First-principles data

Formula, System, Method, Remark, Highest harmonic frequency of the guest (host atoms fixed) [cm-1], 2nd largest harmonic wavenumber of the guest species with the host immobilized [cm-1], 3rd highest harmonic eigenfrequency of the guest with the glass immobilised [cm-1], Rigid-host harmonic frequency ω of guest mode 4 (in descending order of frequency) [cm-1], Rigid-host harmonic frequency ω of guest mode 5 (in descending order of frequency) [cm-1], Rigid-host harmonic frequency ω of guest mode 6 (in descending order of frequency) [cm-1]
GeS2 (amorphous), "one N2 molecule, guest stationary in the most stable position of one cell, its centre 3.78 Å from the nearest atom of the empty glass, nearest guest–host pair N–S at 3.28 Å", r2SCAN+rVV10, a learned potential made the glass, 2490, 110, 90, 60, 60, 40